DFT results

With r2SCAN, we obtain for YTiNi (P4/nmm) a states at the Fermi level of 0.99 per eV per atom. Calculations on ordered HfIn0.8Al0.2 (P4/mmm, #123) with r2SCAN yield a field gradient Vzz (Al) of -2.79 ×10²¹ V/m², a field gradient's asymmetry (Al) of 0.00, a quadrupole coupling size (Al) of 9.89 MHz and a highest NQR line (Al) of 2.97 MHz. With r²SCAN+U, we obtain for Sr3Cr2O8 (P1, #1) an other spins edge below the valence band top of 2.31 eV and an other spins edge above the conduction band bottom of 0.89 eV. With r²SCAN + spin-orbit coupling, we obtain for Fe4Ru8GaSi3 (R-3m, #166) a magnetic anisotropy constant of 0.18 MJ/m³, a magnetic anisotropy energy of 0.059 meV per magnetic atom, a magnetic anisotropy field of 0.52 T, a magnetic hardness parameter of 0.54, a bound on the energy product of 156 kJ/m³ and a spin magnetisation of 0.88 T. With r²SCAN+U, we obtain for layered LiFeO2 (R-3m) a Neel temperature of 64 K, a mean field temperature of 120 K, a Curie Weiss temperature of 98 K, a magnon bandwidth of 21 meV, a fastest magnon speed of 0.85 km/s and a slowest magnon speed of 0.63 km/s. As measured, LiFeO2 (tetragonal, I41/amd) has a Néel temperature of 315 K (approximate). Calculations on Ba4YFe3O12 (P-1, #2) with r²SCAN+U yield an electron mass (along a) of 0.85 m_e and an electron mass (along c) of 3.6 m_e. With r²SCAN+rVV10, we obtain for LiAlH4 (I41/a) a distance to the next valence band of 0.25 eV. With r²SCAN+rVV10 shifted to the HSE06 gap, we obtain for RbK2MgCl5 (Immm) a refractive index at long wavelengths of 1.59, an electronic permittivity of 2.54, a refractive index at 589 nm of 1.61, a birefringence at long wavelengths of 0.008, a birefringence at 589 nm of 0.009 and a Abbe number of 52. With r²SCAN shifted to the HSE06 gap, we obtain for Na8GeP4 (Fd-3m, #227) a refractive index at long wavelengths of 2.53, an electronic permittivity of 6.38, a refractive index at 589 nm of 2.72, an onset of direct absorption at 1 per μm of 1.17 eV, a computed onset above band gap of 0.12 eV and an onset of direct absorption at 10 per μm of 2.30 eV. Calculations on Ti4Zn3Sn (Pmma) with r2SCAN yield an electrons per atom (filled shells, Ti 3d) of 3.1, a band centre from the Fermi level (filled shells, Ti 3d) of -1.64 eV, an electrons per atom (filled shells, Zn 3d) of 9.9, a band centre from the Fermi level (filled shells, Zn 3d) of -7.43 eV, an electrons per atom (filled shells, Sn 5s) of 1.4 and a band centre from the Fermi level (filled shells, Sn 5s) of -8.49 eV. With r2SCAN, we obtain for ordered Hf0.6Zr0.4 (Cmcm, #63) a wavelength (dip in reflectance) of 650 nm and a reflectance (dip in reflectance) of 57 %. With r2SCAN, we obtain for Tm2In (P63/mmc, #194) (remark: 4f moments left out) a log moment slope with log volume of -0.56 and a hydrostatic bulk modulus of 61.5 GPa. With r2SCAN, we obtain for RhO2 (P42/mnm) an elastic constant (C11) of 283 GPa, an elastic constant (C12) of 252 GPa, an elastic constant (C13) of 182 GPa, an elastic constant (C33) of 548 GPa, an elastic constant (C44) of 115 GPa and an elastic constant (C66) of 215 GPa. With r2SCAN, we obtain for SmBO3 (P-1) a hole mass (at 37° from a) of 1.6 m_e, a hole mass (at 43° from c) of 2.5 m_e and a hole mass (at 27° from the normal to the bc plane) of 11 m_e. With r2SCAN, we obtain for SrCaNi2In4 (Amm2) a nearest neighbours (Ni–In) of 2.65 Å, a nearest neighbours (Ca–Ni) of 2.96 Å and a nearest neighbours (Sr–Ni) of 2.98 Å. Calculations on ordered Sr0.5Ca0.5Pd (P4/mmm, #123) with r2SCAN yield a states at the Fermi level per eV per atom of its element (Sr 4d) of 0.36, a states at the Fermi level per eV per atom of its element (Ca 3d) of 0.26 and a states at the Fermi level per eV per atom of its element (Pd 4d) of 0.16. With r2SCAN, we obtain for Mg3Pt2Al (Fd-3m, #227) a mean Bader charge (Mg) of 1.53 e, a mean Bader charge (Pt) of -3.21 e and a mean Bader charge (Al) of 1.83 e. With r2SCAN, we obtain for KAsSeO6 (P312, #149) an electron mass (in the ab plane) of 0.56 m_e and an electron mass (along c) of 1.3 m_e. With r2SCAN, we obtain for La2Pt3AgGe4 (P-4m2, #115) a mean Bader charge (La) of 1.64 e, a mean Bader charge (Pt) of -1.19 e, a mean Bader charge (Ag) of -0.26 e and a mean Bader charge (Ge) of 0.14 e. With r²SCAN+U, we obtain for CuTi2O2(PO4)2 (P21/c, #14) a largest spin moment within a sphere of 0.73 μB, a mean spin splitting in the top 1 eV of filled states of 0.024 eV, a mean spin splitting in the bottom 1 eV of empty states of 0.008 eV and a best other order less best altermagnet of 0.0 meV per magnetic atom. With r2SCAN, we obtain for CeCoGa5 (P4/mmm, #123) a states at the Fermi level of 0.51 per eV per atom. Calculations on Co3CuN (Pm-3m, #221) with r2SCAN yield a nearest neighbours (Co–N) of 1.86 Å and a nearest neighbours (Co–Cu) of 2.63 Å. With r²SCAN+rVV10 shifted to the HSE06 gap, we obtain for K3Na3CdBr8 (R-3m, #166) an onset of direct absorption at 1 per μm of 4.74 eV, a computed onset above band gap of 0.14 eV, an onset of direct absorption at 10 per μm of 5.44 eV, a direct absorption at 589 nm of 0.00 per μm and an efficiency of an ideal solar cell 0.5 μm thick by direct absorption of 0.0 %. Calculations on CaIrTeO6 (P-31c) with HSE06 yield a computed least direct gap of 1.76 eV.